{"compound": "OH-terminated α-cristobalite SiO2(101) bearing 4.9 single Si–OH groups per square nanometer", "system": "Hf atom (in Br2HHfO; bonded to O and 2 Br, and to 2 O of the surface) of the adsorbed product of the step O-HfBr3* + H2O → O-HfBr2(OH)* + HBr (earlier: HfBr4 binds at O-H and loses Br as HBr), θ = 0.61 nm⁻²", "method": "r2SCAN+rVV10", "remark": "the product may have lower forms", "bonded Hf–O distance [Å]": 1.90, "minimum Hf–Br bond length [Å]": 2.49, "longest Hf–Br bond [Å]": 2.56, "minimum Hf–O bond distance to the substrate [Å]": 1.93, "longest adsorbate–surface Hf–O bond [Å]": 2.45, "perpendicular height above the outermost heavy atom of the adsorbate-free substrate [Å]": 1.3}
{"compound": "methylated silica glass (SiCOH) with three Si atoms per methyl group (simulation cell Si30C10O55H30)", "system": "reaction Si-O + HCl → Si-Cl + H-O of one molecule with one Si-O bond, attack on Si bonded to 4 O, cleaving one typical 1.62 Å bond to O that bridges 2 Si at 137°", "method": "r2SCAN on r2SCAN+rVV10 geometries", "remark": "not checked against measurements; the glass is a bond-switching model", "E(pre-reaction complex) − E(empty glass) − E(free molecule) [eV]": 0.05}